compound  space group  system  functional  remark  result
C  Fd-3m  Rh on C's site, net spin 1 μB at charge 0 and 0 μB at charge -1  DD-r2SCAN  the spin is unsure  acceptor level (-/0) above Ev 4.41 eV; acceptor level (-/0) below Ec 1.18 eV
cubic GaAs  -  Nb substituting for Ga (NbGa), total magnetization (μB): 1 for q = +1, 2 for q = 0  DD-r2SCAN  -  donor level (0/+) above Ev 0.25 eV; donor level (0/+) below Ec 1.10 eV
monoclinic ZrO2  -  N substituting for O (NO), 3-fold Zr-coordinated O site, mean distance 2.09 Å, total magnetic moment 0 μB for q = +5 and 1 μB for q = +4  r²SCAN  it has rearranged away from the named sites; this method missed its lab check  transition level (4+/5+) above Ev 0.11 eV; transition level (4+/5+) below Ec 4.04 eV
zinc-blende ZnS  F-43m  interstitial N  G0W0 from r2SCAN + r2SCAN relaxation energies  a lower state may be missing; the host's gap may be too narrow; not converged with the cell's size; not checked against measurements  acceptor level (-/0) above Ev 2.73 eV
m-HfO2  -  Fe at an interstitial site (Fe_i), most stable geometry for each charge state  HSE  not checked against measurements  triple donor level (2+/3+) above Ev 1.80 eV; pressure coefficient of the energy separation from the VBM up to the (+3/+2) level -4 meV/GPa; pressure coefficient of the (+3/+2) transition level relative to the conduction band, as depth below the CBM 5 meV/GPa
c-Si  -  Sb–C defect pair (Sb_Si–C_i), most stable geometry for each charge state  DD-r2SCAN  -  donor level (0/+) above Ev 0.57 eV; pressure coefficient of the energy separation from the VBM up to the (+1/0) level -11 meV/GPa; pressure coefficient of the (+1/0) transition level relative to the conduction band, as depth below the CBM -6 meV/GPa
Al4Sb3As  P-43m, No. 215  H at an interstitial site (H_i), ordered phase of the alloy  r2SCAN+rVV10 with HSE06 band edges  a lower state may be missing; spin-orbit coupling matters here, and is left out  transition level (-/+) above Ev 0.60 eV; transition level (-/+) below Ec 0.82 eV
Al8SbAs7  F-43m, No. 216  B at an interstitial site (B_i), ordered phase of the alloy  G0W0 from r2SCAN + r2SCAN relaxation energies  a lower state may be missing; a charge may not be stable; not converged with the cell's size; not checked against measurements  donor level (0/+) above Ev 1.45 eV; acceptor level (-/0) above Ev 1.38 eV
ZrSiO4  I4_1/amd, No. 141  Re substituting for Si (ReSi)  r2SCAN with HSE06 band edges  spin-orbit coupling matters here, and is left out; less sure for a partly filled d or f shell; an unsure finite-size correction; the carriers may be the host's own; a charge may not be stable; the host's gap may be too narrow  transition level (5-/3-) above Ev 5.83 eV; transition level (5-/3-) below Ec 0.62 eV
hexagonal GaN  -  Cd–vacancy defect pair (CdGa–VGa), total magnetization (μB): 1 for q = +1, 0 for q = 0  r²SCAN  the same atoms are lower as another defect; this method missed its lab check  donor level (0/+) above Ev 0.58 eV; donor level (0/+) below Ec 1.78 eV
adjacent Nb_Mo–O_Te complex in free-standing monolayer 2H-MoTe2  -  -  dielectric-dependent range-separated hybrid r2SCAN  such values missed their lab check  donor level (0/+) above Ev 0.00 eV; donor level (0/+) below Ec 1.91 eV; ε(+1/0) − E_vac -5.40 eV; acceptor level (-/0) above Ev 0.79 eV; acceptor level (-/0) below Ec 1.11 eV; ε(0/-1) − E_vac -4.60 eV
InAl7N8  Cm, No. 8  Li substituting for Al (LiAl), ordered alloy, Wyckoff position 2a, coordinated by 4 N at an average distance of 1.91 Å  HSE  a lower state may be missing; the host's gap may be too narrow  acceptor level (-/0) above Ev 0.87 eV; acceptor level (-/0) below Ec 3.67 eV; double acceptor level (2-/-) above Ev 1.63 eV; double acceptor level (2-/-) below Ec 2.91 eV